DFT results

formula, symmetry, system, functional, defect formation energy [eV]
Ba3ScNb2O9, P-3m1, "neutral Sc-on-Nb antisite, 45-atom cell, from the pure elements", PET-OMat-S (machine-learned potential), -3.09